First-principles data

According to rev-vdW-DF2, BHF2* → BF2* + H* on W(110) (remark: not checked against measurements) has a Δ_rE for separately adsorbed species of 0.00 eV.
At the r2SCAN+rVV10 level, the reaction CH3* + H* → CH4(g) (recombinative desorption) at two neighbouring atoms of a step's edge (C-CH3 and C-H) on otherwise hydrogen-covered (0001) face of 4H-SiC with bilayer steps (lateral cell area of 2.62 nm²) (remark: not checked against measurements; its electronic state is in doubt) shows a reaction energy, final state = products on the surface before desorption of 2.80 eV and an energy cost of desorbing the gaseous product from the surface of 0.13 eV.
At the r2SCAN+rVV10//rev-vdW-DF2 level, the step H2* + F* → HF* + H* on the (111) facet of Ir (remark: not checked against measurements) shows a Δ_rE for separately adsorbed species of -0.95 eV.
At the r2SCAN+rVV10//rev-vdW-DF2 level, Co(PF3)2(a) → Co(PF3)(a) + PF3(a), CoAl(110), Al/Co termination (remark: this method puts whole depositions too far uphill; the energy of spin polarization is rev-vdW-DF2's; the slab's lower magnetic state isn't used) shows a Δ_rE for separately adsorbed species of -0.58 eV.
According to r2SCAN+rVV10, the reaction SiMe3(NHSiMe3) → C6H18NSi2* + H* (by C-H scission, with the H going to the surface's N; SiMe3(NHSiMe3) = hexamethyldisilazane) on bare (100) face of TiN (slab cell with a surface area of 1.16 nm²) (remark: not checked against measurements) has a final-state energy with products adsorbed, relative to reactants at infinite separation of -0.17 eV.
According to RPBE//rev-vdW-DF2, the elementary step Mo(CO)2(NO)* + * → Mo(CO)2* + NO* on Mo(110) (remark: this method puts whole depositions too far uphill) has a Δ_rE for separately adsorbed species of 0.01 eV.
At the rev-vdW-DF2//r2SCAN+rVV10 level, the reaction RuO2(OH)(μ-O)* + H2 → RuHO2(μ-O)* + H2O on methylated amorphous SiO2 (a model of SiOCH), with 2.8 Si-CH3 and 1.4 OH per nm², carrying the product of C-H* + RuO4 → C-(RuO4·H)* (slab cell with a surface area of 1.45 nm²) (remark: not checked against measurements; one patch of a glass that a learned potential made; the gaseous product is hardly bound there; the slab may have a lower form) shows a final-state energy with products adsorbed, relative to reactants at infinite separation of 0.30 eV.
At the HSE06-D3(BJ)//r2SCAN+rVV10 level, the reaction S (adatom) + Si (top layer) → S (top layer) + Si (adatom) (an adatom's exchange into the top layer) on clean Si(001)-2×1 with −3.0% in-plane biaxial strain (lateral cell area of 2.22 nm²) (remark: not checked against measurements) shows a reaction energy of 0.85 eV and a reaction energy for forming the product at the most favourable site found of 0.43 eV.